First-principles data

Q: What does GGA-PBE give for a film with its surfaces parallel to the (001) planes of titanium (Ti) (thickness ≈ 12 Å, Sb substituted for the outermost Ti)?
A: The work function is 4.1 eV.

Q: What does TPSS give for a neutral vacancy on the Rb sublattice (V$_{Rb}$) in Rb$_{3}$As$_{5}$O$_{9}$ (space group P31m) (cell size N$_{atoms}$ = 34)?
A: The calculated widest gap near the Fermi level is 3.355 eV and the calculated gap between filled and empty levels is 0.000 eV.

Q: What does GGA-PBE give for the (100) face of IrNiSi$_{2}$ (space group Pmn2$_{1}$) (d$_{slab}$ = 7.0 Å)?
A: The work function is 4.9 eV.

Task: estimate the GGA-PBEsol result for a neutral vacancy on the Sr sublattice (V$_{Sr}$) (14-fold site) in Sr$_{11}$In$_{3}$Al$_{4}$ (space group Fm$\bar{3}$m) (36-atom host supercell, chemical potentials taken from the elemental phases).
Answer: formation energy 1.1 eV